* Mn$_2$Ni$_5$Pt (No. 123): DFT-PBEsol electronic density of states near the Fermi level (within about 0.2 eV) 1.027 states/eV per atom, spin polarization near the Fermi level 11.92 %, largest atomic spin magnetic moment 3.172 μ_B
* NbWSe4, sheet, on the lattice of NbWS4: DFT-PBE electronic density of states near the Fermi level (within about 0.2 eV) 0.648 states/eV per atom
* TiPt2Se6 (P-3m1): DFT-PBEsol electronic density of states near the Fermi level (within about 0.2 eV) 0.281 states/eV per atom
* MnP-type FeAs (Pnma), +3% biaxial strain in the (001) plane, other dimensions held: DFT-PBEsol (remark: doubtful) electronic density of states near the Fermi level (within about 0.2 eV) 0.358 states/eV per atom, energy difference ΔE with respect to the unstrained lattice 25.74 meV per atom
* CrP (No. 194): DFT-PBE electronic density of states near the Fermi level (within about 0.2 eV) 0.635 states/eV per atom, average Fermi velocity 3.398 10⁵ m/s
* CeB3C3 (R3m): DFT-PBE (remark: doubtful) electronic density of states near the Fermi level (within about 0.2 eV) 0.517 states/eV per atom, largest atomic spin magnetic moment 0.000 μ_B
* Al$_6$Co$_2$Ir (No. 123), at a pressure of 4 GPa: DFT-r2SCAN electronic density of states near the Fermi level (within about 0.2 eV) 0.358 states/eV per atom
* In$_2$NP (No. 156): DFT (LDA) electronic density of states near the Fermi level (within about 0.2 eV) 0.128 states/eV per atom
* Hf$_2$NbSi$_4$Ti (No. 47), [010], [001] shear strain component = +2.4%: DFT-PBEsol electronic density of states near the Fermi level (within about 0.2 eV) 0.523 states/eV per atom, energy difference ΔE with respect to the unstrained lattice 0.170 meV per atom, shear stress component 0.203 GPa
* TaWSe4, sheet, +4.8% uniaxial strain along a shortest lattice vector: DFT-r2SCAN electronic density of states near the Fermi level (within about 0.2 eV) 0.408 states/eV per atom
* AlB2-type Si$_2$Y, under biaxial strain of +3% in the (0001) plane, other dimensions fixed: DFT (LDA) electronic density of states near the Fermi level (within about 0.2 eV) 0.598 states/eV per atom, energy difference ΔE with respect to the unstrained lattice 23.14 meV per atom, avg. in-plane stress (+ = tension) 6.457 GPa
* B2 AlRu (No. 221): revTPSS electronic density of states near the Fermi level (within about 0.2 eV) 0.782 states/eV per atom